DFT results

- AlHg₂AgSe₃S (space group #8): DFT (r2SCAN) mean bond length between the Al site and its 4 nearest neighbours 2.369 Å
- ordered CuAlSe₀.₅S₀.₅Te (space group #5): DFT (r2SCAN) mean bond length between the Al site and its 4 nearest neighbours 2.486 Å